amorphous In-Zn mixed oxide with a molar In-to-Zn ratio of 2:1, Zn atom (bonded to 4 O; 3.92 Å from the defect) at an O vacancy holding one H (charge -1; as H on metal; the missing O was bonded to 2 In and 1 Zn; nearest metals In at 1.4 Å, In at 2.0 Å, Zn at 3.1 Å, Zn at 3.2 Å and In at 3.7 Å) by r²SCAN (remark: such values missed their lab check; a learned potential made the glass; metals trap two of the electrons, and in HSE06 such forms are almost never as stable as charge +1; includes a lasting rearrangement of the glass) -> quadrupole coupling C_Q of ⁶⁷Zn -19.1 MHz, field-gradient asymmetry η 0.78
aqueous Si-Ge scission with F⁻ as the etching species (Si(OH)2F-GeH3 cluster for SiGe), 3 additional explicit water molecules, 1 M etchant, associative mechanism by r2SCAN-D4/SMD//B3LYP-D4 (remark: this method missed its lab check; ωB97M-V's barriers for Ge and SiGe are far above those from measured etch rates) -> Gibbs energy barrier at 25 °C (largest rise from the reactants or any minimum reached first) 27.8 kJ/mol, log10 of the Eyring rate per bond in s⁻¹ (25 °C, 1 mol/L of etchant) 7.9
cubic BAs (F-43m, #216), Ti substituting for B, charge state -1, 2 unpaired electrons, off-site Ti resembling a vacancy-interstitial pair, free-carrier scattering neglected, defect concentration 1 × 10²⁰ cm⁻³, 300 K, RTA by HSE06 (partly with r2SCAN force constants) + T-matrix and Boltzmann transport (remark: the same calculation in r2SCAN missed its lab check on dopants that give free carriers; leaves out scattering by the defect's spin or reorientation; from a small supercell, whose images affect the defect strongly) -> phonon frequency (below which 50% of the heat is carried) 1.2 THz, phonon mean free path (below which 50% of the heat is carried) 2800 nm
bulkward diffusion of O at ε-TaN(10-11) (N termination), adsorbed oxygen at 9.5 atoms per nm² (8 per cell), only the most loosely bound atom below the surface, moving from its most favorable site at most 2.15 Å deep to the most favorable one between 2.15 and 4.3 Å deep by RPBE on rescaled rev-vdW-DF2 geometries (remark: not checked against measurements; the layer reconstructs the surface, and other reconstructions may be lower; a whole plane shifted sideways, so it may depend on the slab's size; the saddle leads to a state with a displaced host atom) -> overall barrier (without zero-point energy) 2.21 eV
thermal ALD of Mo on Mo(110) from Mo(CO)6, then H2O, doses: 10 Pa for 2 s then 100 Pa for 10 s, with 5 s purges by a mean-field microkinetic model on rev-vdW-DF2 (worse than guessing on published processes) (remark: this model missed its lab check; the model has no sink for the precursor's carbon, so any that stays limits growth; saturation is unsure, as dense layers rebuild the surface; unlimited, CVD-like growth from an endless supply of gas, with solid C favoured) -> net Mo growth per cycle (200 °C) 68 atoms/nm²
hexagonal La2O3 (P-3m1), Al on La's site next to interstitial O, charge +1, spin 1/2, about C1 symmetry by r2SCAN on HSE06 geometries -> net spin on all the Al atoms -0.01 electrons, net spin on all the La atoms 0.00 electrons, net spin on all the O atoms 1.01 electrons
an antiparallel bilayer of Bi2SeTe2 in AbCaB CbAcB stacking, sites lettered from the bottom, anions in capitals by r2SCAN+rVV10 (remark: not checked against measurements) -> electrostatic potential step (vacuum above minus below) 38.5 mV, mean electrostatic potential at the upper layer's atoms minus the lower's 39.3 mV, electron transfer from the lower layer to the upper -1.38 ×10¹² cm⁻²
amorphous Ga-Zn mixed oxide with a molar Ga-to-Zn ratio of 1:2, O atom (bonded to 1 Ga and 2 Zn at 1.82 to 1.97 Å), quenched sample no. 6, free of defects by r2SCAN with semicore states (remark: such values missed their lab check; a learned potential made the glass) -> quadrupole coupling C_Q of ¹⁷O 3.80 MHz
layered hexagonal (held flat) GaN with Zn on 25% of the cation sites and Mo on 8.33% of the cation sites, stress-free, one quasi-random Ga32Zn12Mo4N48 cell by LDA (remark: not checked against measurements; an electronic state is unsure; a structure has almost no gap, so the k-mesh may be too coarse; a structure wasn't relaxed in its final electronic state) -> energy relative to the wurtzite phase 319.3 meV per formula unit
reaction of HF with the germanium silicate model compound GeF3-OSi(OH)3 to break the Ge–O bond under aqueous conditions, 3 additional explicit water molecules, 1 M etchant, associative mechanism by PBE0-D3(BJ)/SMD//B3LYP-D4 (remark: this method missed its lab check; in ωB97M-V/SMD it lies below a neighboring minimum, so is no barrier from that side) -> Gibbs energy of the third transition state relative to the separated reactants (H transfer, 25 °C) -43.8 kJ/mol
Te-site-doped ZnTe (F-43m) with 5.6×10²⁰ N atoms per cm³ (3.12% of that sublattice), without spin-orbit coupling, r2SCAN+rVV10 cell size and shape kept as before doping, periodically spaced neutral dopants by TASK on r2SCAN geometries (remark: not checked against measurements) -> band velocity relative to the undoped band's (corrected for the array's band folding, at the Fermi surface) 0.95, spectral weight kept by the unfolded band (at the Fermi surface) 90 %, share of the band on N (at the Fermi surface) 1.0 %, share of the band on the replaced atom before doping (at the Fermi surface) 2.6 %
surface reaction CH3CH2I_ads → CH2CH2I_ads + H_ads on Ru(0001) with 2.9 × 10¹⁴ cm⁻² of preadsorbed CH2CHCH2, slab area 1.02 × 10⁻¹⁴ cm² per cell by RPBE//rev-vdW-DF2 (remark: the clean surface's value is doubtful) -> energy of the transition state less that on the clean surface, both relative to the gas 1.83 eV